CdNa2GeS4 in I-4, No. 82 / HSE06 hybrid DFT / lowest optical phonon at the zone centre (negative if imaginary) 72.95 cm⁻¹
ZnNaK2F6 in Fm-3m, No. 225 / r2SCAN meta-GGA (remark: doubtful: two programs disagree under PBEsol) / lowest optical phonon at the zone centre (negative if imaginary) 21.73 cm⁻¹
BaLaZn3In in P3m1 / HSE06 hybrid DFT / lowest optical phonon at the zone centre (negative if imaginary) 40.82 cm⁻¹
orthorhombic chromium monoboride / r2SCAN meta-GGA / lowest optical phonon at the zone centre (negative if imaginary) 287.6 cm⁻¹